DFT results

| crystal | symmetry | theory | average Tl Bader charge [e] | average Hg Bader charge [e] | average Co Bader charge [e] | average Cl Bader charge [e] |
|---|---|---|---|---|---|---|
| Cl5CoHgTl | C2/c | r2SCAN+U+rVV10 | 0.78 | 0.97 | 1.23 | -0.60 |